First-principles data

r²SCAN+rVV10 run on BiGeRuO7 [Cc] finished: enthalpy of formation = -1.17 eV per atom
r²SCAN+rVV10 run on Cs8CrO5N9F [P1] finished: enthalpy of formation = -1.15 eV per atom
r²SCAN+rVV10 run on intermetallic NbCo2 [I4/mmm] finished: enthalpy of formation = -0.03 eV per atom [lab value: NbCo2 (Fd-3m): formation enthalpy -13.7 kcal/mol (298 K)]
r²SCAN+U+rVV10 run on FeNbO2F4 [C2] finished: enthalpy of formation = -2.88 eV per atom
r2SCAN meta-GGA run on intermetallic MnPd8 [I4/mmm] finished: enthalpy of formation = -0.18 eV per atom
HSE06 hybrid DFT run on BaMgTe2 (barium magnesium telluride) [Fdd2] finished: enthalpy of formation = -1.47 eV per atom
r2SCAN meta-GGA run on GaGeSi2N5 [Cm] finished: enthalpy of formation = -0.64 eV per atom
r²SCAN+rVV10 run on Mn3InGaAs4 (manganese indium gallium arsenide) [P-42m] finished: enthalpy of formation = -0.29 eV per atom
r²SCAN+rVV10 run on Y2BiO5 [P-1] finished: enthalpy of formation = -2.92 eV per atom
r²SCAN+rVV10 run on intermetallic Ta3Al3Bi4 [Cm] finished: enthalpy of formation = -0.11 eV per atom
r²SCAN+rVV10 run on GaPt2Se5F [Pnma] finished: enthalpy of formation = -0.81 eV per atom
r²SCAN+U run on Ni2SiO4 [P63mc] finished: enthalpy of formation = -2.02 eV per atom [lab value: Ni2SiO4 (orthorhombic, Pnma): formation enthalpy -1400.8 kJ/mol (298 K)]
r²SCAN+U run on Zn2CoF6 (zinc cobalt fluoride) [P42/mnm] finished: enthalpy of formation = -2.52 eV per atom
r2SCAN meta-GGA run on NiGe6 (nickel germanide) [P21] finished: enthalpy of formation = -0.01 eV per atom
r2SCAN meta-GGA run on IrOF4 [I4/m] finished: enthalpy of formation = -1.41 eV per atom
r2SCAN meta-GGA run on Sn5Ge4 (tin germanide) [I-4m2] finished: enthalpy of formation = 0.04 eV per atom
r2SCAN meta-GGA run on Zn3InGaN4 (zinc indium gallium nitride) [Cmc21] finished: enthalpy of formation = -0.15 eV per atom
r²SCAN+rVV10 run on AgTiS2 [R-3m] finished: enthalpy of formation = -1.06 eV per atom
r²SCAN+U run on Mo2AlMnCoLi3O8 [C222] finished: enthalpy of formation = -2.16 eV per atom
r2SCAN meta-GGA run on intermetallic MnPdAl [P63/mmc] finished: enthalpy of formation = -0.61 eV per atom
r2SCAN meta-GGA run on CoPd2ZrO6 [P1] finished: enthalpy of formation = -1.61 eV per atom
r2SCAN meta-GGA run on CaVO3 (calcium vanadium oxide) [P21] finished: enthalpy of formation = -2.99 eV per atom
r²SCAN+U run on CaMnAl2O6 (calcium manganese aluminum oxide) [P3112] finished: enthalpy of formation = -2.97 eV per atom
r2SCAN meta-GGA run on Cm [P63/mmc] finished: enthalpy of formation = 0.00 eV per atom